Calculated properties

monoclinic (P21/c) ZrO2 with Y on 12.5% of the cation sites, Ti on 6.25% of the cation sites and compensating vacancies on 3.12% of the O sites (stress-free, one quasi-random Zr26Y4Ti2O62 cell) was studied in PBEsol (remark: not checked against measurements), where its smallest of the three pseudocubic lattice parameters equals 5.169 Å, its pseudocubic lattice parameter bpc, with apc ≤ bpc ≤ cpc equals 5.227 Å and its largest pseudocubic lattice parameter equals 5.290 Å.

Within DD-r2SCAN, interstitial Ru in alpha-Al2O3 in R-3c (net spin 1 μB at charge +3 and 0 μB at charge +2, in a metastable form at charge +2) is found to have a (+3/+2) triple donor level above the valence band of 3.37 eV and a (+3/+2) triple donor level below the conduction band of 6.78 eV.

Within LAK on r2SCAN geometries, a Zn atom (bonded to 5 O; to 4 O without the defect; 3.77 Å from the defect) at an O vacancy (charge 0; the missing O was bonded to 2 Ga and 1 Zn; nearest metals Zn at 1.4 Å, Ga at 1.6 Å, Ga at 2.6 Å, Ga at 3.2 Å and Zn at 3.5 Å) in a-InGaZnO4 obtained at a quenching rate of 3 K ps⁻¹ (remark: such values missed their lab check; a learned potential made the glass) is found to have a ⁶⁷Zn NQCC (C_Q) of -23.6 MHz.

Within PBEsol ΔSCF on r2SCAN+rVV10 geometries, an S atom (in CH3O3S; bonded to 3 O and C) of the adsorbed product of the step OH* + MeSO3H → O3SMe* + H2O on hydroxylated hexagonal La2O3(0001), with 10.0 OH per nm² (coverage 0.83 per nm²) (remark: not checked against measurements; one of several forms of this termination; the surface is metastable, as it has a lower form; the product may have lower forms; a little less sure, as it converged slowly) is found to have a ΔEB(S 2p3/2) relative to gas-phase MeSO3H (S bound to 3 O and C) of -2.37 eV.